DFT results

At the HISS level, an N dangling bond (backed by three Ga) with S in place of the N near the interface of HfO2 on GaN(0001) (1.2 Å into the GaN from interface 2, the N face, (000-1), of GaN against HfO2) (remark: one site in one model; shallow levels aren't counted) shows a sole stable charge state within the GaN band gap of 0.00 e.
At the rev-vdW-DF2 level, Al(CH3)2Cl* dissociation to Al(CH3)Cl* and CH3* on Al–Co-terminated CoAl(110) with an adlayer of 14.3 Al atoms nm⁻² (A = 0.91 nm²) (remark: this method missed its lab check on clean surfaces' barriers; it may split as it lands) shows an activation energy from the adsorbed reactant of 0.08 eV.
According to r²SCAN+rVV10, a rearranged form of bare C54-TiSi2(001), after adsorbing 0.6 Br per nm² (1.57 nm² cell) (remark: a rebuilt layer, which a real surface needn't reach) has a mean Bader charge of added Br bonded to 2 Ti of -0.67 e and a mean Br-Ti bond distance for added Br coordinated to 2 Ti of 2.602 Å.
At the HSE06 hybrid DFT level, interstitial H near the interface of GeO2 on Ge(111) (1.2 Å into the amorphous GeO2 from interface 1, bonded to 1 O at charge +1, bonded to 1 O at charge -1, Fermi level at the VBM of Ge, against H2 molecules) (remark: one site in one model; not checked against measurements) shows an E_f (q = +1) of -0.15 eV.
At the r²SCAN+rVV10//rev-vdW-DF2 level, NH3* → NH2* + H* on Ir(111) with 2.5 Me-amd per nm² (1.61 nm² cell, Me-amd: N,N'-dimethylacetamidinate) (remark: the same calculation in rev-vdW-DF2 missed its lab check on clean surfaces' barriers) shows an activation energy from the adsorbed reactant of 1.14 eV and a reverse barrier referenced to the products adsorbed separately of 1.03 eV.
According to HSE06 on r²SCAN+rVV10 geometries, polar orthorhombic (Pca21) ZrO2 with Mg on 3.12% of the cation sites, compensating vacancies on 1.56% of the O sites and uncompensated vacancies on 1.56% of the O sites (stress-free, one quasi-random Zr31MgO62 cell, uniform polarization reversal with the polar and spacer layers swapping roles) has a theoretical electronic band gap (at the transition state) of 2.18 eV.
At the LAK on r²SCAN geometries level, an O atom (bonded to 3 In and 2 Zn; to 2 In and 2 Zn without the defect; 3.18 Å from the defect) at an O vacancy holding one H (charge +1; as H on metal; the missing O was bonded to 3 In and 2 Zn; nearest metals Zn at 1.9 Å, In at 2.1 Å, In at 2.5 Å, In at 2.7 Å and Zn at 2.7 Å) in In-Zn-O in the amorphous phase (In:Zn at. ratio 1:2) (remark: such values missed their lab check; a learned potential made the glass) shows a ¹⁷O quadrupolar coupling constant C_Q of 3.70 MHz.
According to r2SCAN meta-GGA, a Ga atom (bonded to 4 O; to 5 O without the defect; 3.89 Å from the defect) at an O vacancy (charge +2; the missing O was bonded to 2 Ga and 1 Zn; nearest metals Ga at 2.1 Å, Ga at 2.5 Å, Zn at 2.6 Å, Ga at 2.9 Å and Ga at 3.3 Å) in amorphous Ga-Zn oxide (Ga:Zn = 5:1) (remark: not checked against measurements; a learned potential made the glass; includes a lasting rearrangement of the glass; without the cell's charged background, about 0.2 eV higher per unit of positive charge; with the core hole its sign may differ) has an initial-state Ga 1s core-level binding energy shift relative to the Ga average in the defect-free film of 0.68 eV and a ΔEB(Ga 1s, initial state) with respect to the same site in the defect-free cell of 0.51 eV.
According to HISS + one-dimensional multiphonon theory with HSE06 coupling, the C self-interstitial next to the C self-interstitial (C_i–C_i) in 4H-carborundum [P6_3mc] (spin magnetic moments of 1 and 0 μB in charge states +1 and 0, respectively) (remark: other routes probably dominate; such values missed their lab check badly, and real capture can be far faster) has a direct nonradiative multiphonon electron capture cross section at T = 300 K, initial charge state +1 of 7.6e-24 cm².
At the r²SCAN+rVV10 level, the band of the symmetric Mo-O stretch of OH bonded to three Mo (one mode per cell) at the reacting site before the step OH* → O* + H* (earlier: OH is adsorbed alone) on bare Mo(110) (1.1 nm² cell) (remark: such values missed their lab check in r2SCAN+rVV10) shows a harmonic normal-mode frequency of 452 1/cm and a harmonic band position after H → D exchange of 443 1/cm.
According to harmonic transition-state theory on RPBE//rev-vdW-DF2, SiH2I2* decomposition to SiHI2* + H* over Co/Si-terminated CoSi(100) with 13.7 atoms/nm² of predeposited silicon (A = 1.17 nm²) (remark: the reactant is unbound in this method, so this means little) has a log10 of the forward rate constant in s⁻¹ at 200 °C of 8.6, a log10 of the forward rate constant in s⁻¹ at 300 °C of 9.3 and a log10 of the forward rate constant in s⁻¹ at 400 °C of 9.8.
At the LAK on r²SCAN geometries level, an In atom (bonded to 5 O; 3.42 Å from the defect) at interstitial H (charge -1; as H on metal; nearest metals Zn at 1.7 Å, Zn at 1.7 Å, Zn at 3.1 Å, Zn at 3.1 Å and Zn at 3.3 Å) in amorphous In-Ga-Zn-O (In:Ga:Zn = 1:3:6) (remark: such values missed their lab check, which had only other elements; a learned potential made the glass; usually not the lowest form at this charge; the sign means little, as η is near 1) shows a ¹¹⁵In quadrupole coupling C_Q (eQV_zz/h) of -180 MHz.
According to DD-RSH-CAM, Co at an interstitial site (Co_i) in rhombohedral lanthanum aluminium oxide (remark: this charge state isn't settled) has a Co–O nearest-neighbour bond length for charge +5 of 1.77 Å, a Co–O nearest-neighbour bond length for charge +3 of 1.78 Å, a Co–O nearest-neighbour bond length for charge +2 of 1.81 Å, a Co–O nearest-neighbour bond length for charge +1 of 1.91 Å, a Co–O nearest-neighbour bond length for charge 0 of 2.03 Å and a Co–O nearest-neighbour bond length for charge -1 of 2.04 Å.
According to r²SCAN+rVV10, w-ZnO with 4.17% Si and 4.17% compensating vacancies on the cation sublattice (fully relaxed, single Zn44Si2O48 SQS) has a mean Bader charge on Si atoms of 3.29 e.
According to HSE06 on r²SCAN geometries, a Zn atom (neighbours O at 1.88 and 1.94 Å; H at 1.66 Å; nearest metal Zn at 2.87 Å; 1.66 Å from the defect) at an O vacancy with one H 3.0 Å away (charge 0; as H on metal; the missing O was bonded to 2 In and 2 Zn; the metals nearest to the vacant site are In at 1.8 Å, Zn at 2.1 Å, Zn at 2.1 Å, Zn at 2.5 Å and Zn at 3.4 Å) in amorphous In-Ga-Zn oxide (In:Ga:Zn = 2:1:3) (remark: a learned potential made the glass; the structure isn't a minimum in HSE06; this form is never the stable one in HSE06) has a s-projected atomic spin population (PAW sphere) of 0.013 electrons, a p-electron spin moment of the atom within its PAW sphere of 0.027 electrons and an on-site d spin population (PAW sphere) of 0.007 electrons.
At the HSE06 on r²SCAN geometries level, a Ga atom (bonded to 5 O at 1.88 to 2.06 Å) in amorphous In-Ga-Zn-O (In:Ga:Zn = 3:1:1) (defect-free, melt-quenched sample 5) (remark: such values missed their lab check; a learned potential made the glass) shows a ⁷¹Ga quadrupolar coupling constant C_Q of -13.0 MHz.
According to r²SCAN molecular dynamics, one impact of a neutral 25 eV Ar atom on bare m-HfO2(-111) surface (30° from the surface normal, b = 1.97 Å from O (1.0 Å below top) and b = 0.48 Å from Hf (1.5 Å below top), T_slab = 0 K) (remark: one trajectory, not a mean) has an end-of-run kinetic energy of the non-escaping atoms at t = 251 fs of 5.20 eV, a final potential energy gain after 251 fs of 5.02 eV and an energy dissipated by the damping representing the surrounding solid by the end of the 251 fs run of 1.81 eV.
According to rev-vdW-DF2//r²SCAN+rVV10, the reaction OH* + HCOOH → O2CH* + H2O (surface group's replacement) on wurtzite-phase ZnO(0001) ALD starting surface with 5.6 bridging hydroxyls (OH) per nm² (surface supercell of 1.08 nm²) (remark: not checked against measurements; no saddle was found; the polar slab has an unscreened field; the product isn't quite the equation's) has an overall reaction barrier, maximum energy rise from any state to a subsequent state, including product desorption of 1.06 eV.
At the r2SCAN meta-GGA level, As on In's site in zinc-blende InP [F-43m] (net spin 0 μB at charge +2 and 1 μB at charge +1) (remark: from an extrapolated curve; such barriers missed their lab check, and real ones can be far lower) shows a classical activation energy for electron capture at charge +2, from the CC diagram of 0.25 eV.
At the scalar-relativistic r²SCAN level, an isolated pair of neutral Lu and Hg atoms (lowest electronic state found, relative to the separate atoms) (remark: not checked against measurements) shows a pair potential V(r) at r = 1 Å of 306.8 eV, a pair potential V(r) at r = 1.1 Å of 192.9 eV, a pair potential V(r) at r = 1.2 Å of 124.0 eV, a pair potential V(r) at r = 1.3 Å of 81.11 eV, a pair potential V(r) at r = 1.4 Å of 53.75 eV and a pair potential V(r) at r = 1.5 Å of 35.99 eV.
At the harmonic transition-state theory on rev-vdW-DF2 level, the reaction CHCHCHCHCCH* + O* → CHCCHCHCCH* + OH* on W(110) (remark: this method missed its lab check on barriers) shows a 200 °C forward rate constant per site at unit coverages, log10(k/s⁻¹) of -3.5, a 300 °C forward rate constant per site at unit coverages, log10(k/s⁻¹) of -0.5, a 400 °C forward rate constant per site at unit coverages, log10(k/s⁻¹) of 1.6 and a 300 °C reverse rate constant per site at unit coverages, log10(k/s⁻¹) of 1.0.
According to r²SCAN molecular dynamics, the recoil ejection of H from the surface of Si(111) surface capped with one H per outermost atom and then modified by adding HCl at an areal density of 3.5 nm⁻² (T = 0 K, cell area A = 1.15 nm², outward recoil ⊥ surface, H bound to 1 surface Si, height −0.20 Å relative to the topmost atom) (remark: not checked against measurements) has an estimated outward translational energy of the desorbed H atom after a recoil of 4.468 eV of 0.17 eV and an estimated outward translational energy of the desorbed H atom after a recoil of 5.656 eV of 1.49 eV.
At the LAK ΔSCF on r²SCAN geometries level, a Zn atom (with a share of the trapped electrons; neighbours O at 1.97, 2.03 and 2.28 Å; nearest metal Ga at 2.36 Å; 2.78 Å from the defect) at interstitial H (charge -1; as a hydroxyl; nearest metals Zn at 2.2 Å, Ga at 2.2 Å, In at 2.7 Å, Zn at 2.8 Å and Ga at 3.1 Å) in amorphous In-Ga-Zn-O (In:Ga:Zn = 1:2:1) (remark: not checked against measurements; a learned potential made the glass; metals trap two of the electrons, and in HSE06 such forms are almost never as stable as charge +1; without the cell's charged background, about 0.2 eV higher per unit of positive charge) shows a ΔBE(Zn 2p) relative to the Zn mean in the defect-free film of -0.06 eV.
According to r2SCAN meta-GGA, interstitial Cu at the core of the 30° Shockley partial dislocation with P core atoms in boron monophosphide [F-43m] (Burgers vector 1/6⟨112⟩, line along ⟨110⟩, glide plane (111), core structure: glide set, with its core atoms paired along the line, one defect per 12.8 Å of line) (remark: not checked against measurements; includes the potential of a charged line, which depends on the cell) has a +1/-1 charge-state transition energy at the dislocation core, referenced to the bulk valence band edge of 0.45 eV.